Calculated properties

GGA-PBE gives Hf2GeSi3 (C2, monoclinic) a N(E) within ~0.4 eV of EF of 0.309 states/eV per atom.

GGA-PBEsol predicts that Se substituting for Sb in MgAgSb (I-4m2) (under +1.2% of biaxial strain in the (001) plane, 1 in 8) has a N(E) within ~0.4 eV of EF of 0.183 states/eV per atom.

PBE+D3(BJ) gives bismuth on the niobium site (Bi_{Nb}) in NbWS3Se (P3m1, trigonal) (1 of 4 replaced) a N(E) within ~0.4 eV of EF of 0.279 states/eV per atom.

AM05 predicts that VMoCo2Si2 (P-4m2, tetragonal) (remark: doubtful) has a N(E) within ~0.4 eV of EF of 0.734 states/eV per atom.

r2SCAN meta-GGA gives germanium on the phosphorus site (Ge_{P}) in rock-salt ErP (12.5% Ge substitution) (remark: doubtful: the cells may be in different spin or electronic states, so their differences needn't come from the stated change) a N(E) within ~0.4 eV of EF of 0.860 states/eV per atom, a degree of spin polarisation around EF of -62.93 %, a net spin magnetisation per cell of 23.54 μB and a largest on-site spin moment of 2.948 μB.

r²SCAN+rVV10 predicts that VSnS3Se (P2_1/m, monoclinic) has a N(E) within ~0.4 eV of EF of 0.488 states/eV per atom, a degree of spin polarisation around EF of 58.49 % and a largest on-site spin moment of 1.293 μB.

GGA-PBEsol predicts that carbon on the nitrogen site (C_{N}) in Ti2InN (P6_3/mmc, hexagonal) (1 of 8 replaced) has a N(E) within ~0.4 eV of EF of 0.496 states/eV per atom.

revPBE gives MoAu (R-3m, rhombohedral) a N(E) within ~0.4 eV of EF of 1.417 states/eV per atom.

LAK predicts that a neutral hafnium vacancy defect (v_{Hf}) in HfZr2CN2 (P3m1, trigonal) (24 atoms per supercell) has a N(E) within ~0.4 eV of EF of 0.175 states/eV per atom.

r2SCAN meta-GGA predicts that boron on the carbon site (B_{C}) in TaWC (P3m1, trigonal) (1 of 9 replaced) has a N(E) within ~0.4 eV of EF of 0.333 states/eV per atom.

GGA-PBEsol predicts that W2B (I4/mcm, tetragonal) has a N(E) within ~0.4 eV of EF of 0.548 states/eV per atom.

r2SCAN meta-GGA gives tantalum on the molybdenum site (Ta_{Mo}) in MoSiC2 (P6_3mc, hexagonal) (5.56% Ta substitution) (remark: doubtful: the cells may differ in a second way, such as a distortion that only some of them made, so their differences needn't come from the stated change) a N(E) within ~0.4 eV of EF of 0.395 states/eV per atom.